{"compound": "CH2C(O)CC(C)O* + O* → CHC(O)CC(C)O* + OH* step on the (321) surface of Mo", "method": "RPBE//rev-vdW-DF2", "transition-state energy relative to the separately adsorbed reactants [eV]": 1.17}
{"compound": "low quartz (silica)", "system": "phosphorus–phosphorus complex (P_{Si}–P_{Si}), charge +1, spin 1/2, about C1 symmetry, nucleus: O with 2 P at 1.50 to 1.93 Å, 1.93 Å from the atom with the most spin", "method": "HSE", "remark": "this charge is never the stable one", "¹⁷O isotropic hyperfine coupling constant [MHz]": -207, "anisotropic ¹⁷O hyperfine coupling constant b (A∥ = a + 2b) [MHz]": -24.5, "e²qQ/h for ¹⁷O [MHz]": -6.66, "EFG asymmetry parameter η": 0.47, "spin-up minus spin-down electron count in the atom's Voronoi cell [electrons]": 0.167, "atomic s spin population ρs (PAW sphere) [electrons]": 0.023}
{"compound": "hydroxylated α-Al2O3(0001) (15.3 bridging OH per nm²) with adsorbed SnI4", "system": "intact molecule, surface coverage 0.73 nm^-2", "method": "HSE06-D3//r²SCAN+rVV10", "remark": "not checked against measurements", "adsorption energy (negative if bound) [eV]": -1.00}
{"compound": "the reaction chain-C6* → 2 CCC* on Si-terminated Mo3Si(110)", "system": "chain-C6: a chain of bare carbon atoms", "method": "optB88-vdW//rev-vdW-DF2", "remark": "the same calculation in rev-vdW-DF2 missed its lab check; a much lower path may exist", "activation energy from the adsorbed reactant [eV]": 2.15}
{"compound": "SnO2 (P42/mnm) with Ta on 3.12% of the Sn sites (8.6×10²⁰ cm⁻³)", "system": "periodic array of neutral dopants, at the undoped r2SCAN lattice, no spin-orbit coupling", "method": "LAK on r²SCAN geometries", "remark": "not checked against measurements", "rigid-band EF − E_CBM of the pure host at equal electron concentration [eV]": 1.074, "D(EF) for rigid bands of the pure host at matched electron density [per eV per cm³]": 1.5e+21}
{"compound": "bare a-InGaZnO4 surface", "system": "Al atom (bonded to 3 Cl, and to 2 O of the surface) of intact adsorbed AlCl3, at a coverage of 0.86/nm²", "method": "r²SCAN on r²SCAN+rVV10 geometries", "remark": "one small patch, and a learned potential made the glass", "ground-state QTAIM charge of Al [e]": 2.44, "Bader charge of Al with the core hole (hole charge included) [e]": 2.65, "Bader electron gain ΔN of the adsorbate in response to core ionization (overestimates the transferred charge)": 0.32}
{"compound": "amorphous mixed oxide of indium, gallium and zinc in the atomic proportions 4:1:1", "system": "In atom (with a share of the trapped electrons; neighbours O at 2.07, 2.11 and 2.16 Å; nearest metal In at 2.69 Å; 4.13 Å from the defect) at interstitial H (charge -1; as a hydroxyl; nearest metals In at 2.4 Å, In at 2.4 Å, In at 2.5 Å, In at 2.9 Å and Ga at 3.0 Å)", "method": "r²SCAN", "remark": "such values missed their lab check, which had only other elements; a learned potential made the glass; metals trap two of the electrons, and in HSE06 such forms are almost never as stable as charge +1; includes a lasting rearrangement of the glass", "QCC C_Q for In-115 [MHz]": -286, "EFG asymmetry parameter η": 0.55}
{"compound": "HfAl", "space_group": "Cmcm", "system": "missing hafnium atom", "method": "r²SCAN + transition-state theory with r²SCAN vibrations", "remark": "this method missed its lab check on diffusion in compounds; a lower path may exist; uses lower magnetic states in which it wasn't relaxed", "base-10 logarithm of the b-axis defect diffusivity in cm²/s at 300 °C": -21.2}
{"compound": "Zn-Sn co-doped wurtzite GaN with 12.5% Zn and 12.5% Sn on the cation sites", "system": "cell and ions relaxed to zero stress, one Ga36Zn6Sn6N48 SQS cell, single ferroelectric domain", "method": "LDA", "remark": "not checked against measurements", "piezoelectric coefficient e33 [C/m²]": 0.96, "piezoelectric coefficient e31 [C/m²]": -0.52, "piezoelectric coefficient e15 [C/m²]": -0.35, "e31,f [C/m²]": -0.79}
{"compound": "β-Si3N4", "space_group": "P63/m", "system": "B on N's site, 2c (on the threefold axis) N site, neutral, B relaxed off the site", "method": "HSE", "B self-force constant along the softest principal axis [eV/Å²]": 12.1, "middle eigenvalue of the on-site force-constant matrix of B [eV/Å²]": 29.9, "on-site force constant of B along the stiffest direction [eV/Å²]": 29.9}
{"compound": "unsupported 4-cation-layer HfO2 (110) slab cleaved from the centrosymmetric orthorhombic Pbcn phase", "system": "planes indexed using lattice constants 4.9, 5.7, 5.2 Å, after adsorption of 3 H2O on each face of the 39 Å² cell", "method": "r²SCAN on r²SCAN+rVV10 geometries", "remark": "the same calculation in r2SCAN+rVV10 missed its lab check", "surface energy γ (mean of both faces, relative to the crystal and free H2O at 0 K) [J m-2]": -0.30, "ΔE per adsorbed H2O with respect to the clean film (negative when adsorption is favored) [eV]": -1.562}
{"compound": "aqueous-phase ligand substitution [Zn(H2O)6]²⁺ + C3H3N2⁻ → [Zn(C3H4N2)(OH)(H2O)3]⁺ + 2 H2O", "system": "ligand, in any protonation state: imidazole", "method": "LC-ωPBE-D3(BJ)/SMD//B3LYP-D4 with no outer waters", "remark": "the same calculation in ωB97M-V/SMD missed its lab check; the method's mean absolute error on like measurements is 8.8 log units", "log10 K_assoc at T = 25 °C": 16.7}